{"compound": "Mg2Cd2SeTe3", "space_group": "Fmm2", "method": "PET-OMAD-S+D3(BJ) (machine-learned potential)", "polycrystalline shear modulus in the Voigt-Reuss-Hill approximation [GPa]": 10.95, "Hill-averaged Young's modulus [GPa]": 30.31, "νH": 0.384, "speed of sound (longitudinal, polycrystalline) [km s⁻¹]": 3.421, "transverse sound velocity vt of the polycrystalline aggregate [km s⁻¹]": 1.487, "Debye temperature from elastic constants [K]": 159.5}
{"compound": "NbP (niobium phosphide)", "space_group": "Fm-3m", "method": "LDA", "DOS within ~0.2 eV of EF [states/eV per atom]": 0.702, "average electron speed at the Fermi level [10⁵ m/s]": 6.928}